DFT results

Compound & Symmetry & Functional & Result \\
\hline
orthorhombic La$_{3}$Y$_{13}$ & Amm2 & r2SCAN & mean Bader atomic volume of lanthanum 39.1 Å³; mean Bader atomic volume of yttrium 32.4 Å³ \\
monoclinic CaMg$_{3}$Ge$_{2}$ & C2/m & r2SCAN & mean Bader atomic volume of calcium 15.9 Å³; mean Bader atomic volume of magnesium 8.5 Å³; mean Bader atomic volume of germanium 45.9 Å³ \\
Cs2ThCl8 & C2/m & r²SCAN+rVV10 & mean Bader atomic volume of cesium 38.9 Å³; mean Bader atomic volume of thorium 20.2 Å³; mean Bader atomic volume of chlorine 34.1 Å³ \\
monoclinic K$_{2}$NaPbF$_{8}$ & P2/m & r2SCAN & mean Bader atomic volume of potassium 18.6 Å³; mean Bader atomic volume of sodium 8.9 Å³; mean Bader atomic volume of lead 13.1 Å³; mean Bader atomic volume of fluorine 15.9 Å³ \\